DFT results

Q: What does DFT (PBE) give for an I-on-Se substitution (I_Se) in hexagonal CdSe (dopant: I, 25%) (remark: doubtful)?
A: The net spin moment of the cell is 0.095 μB and the largest spin moment on one atom is 0.022 μB.

Q: What does DFT (PBE) give for a neutral Ga vacancy in Sc2InGaN4 (space group Cmmm) (32-atom cell) (remark: doubtful)?
A: The net spin moment of the cell is 0.444 μB and the largest spin moment on one atom is 0.042 μB.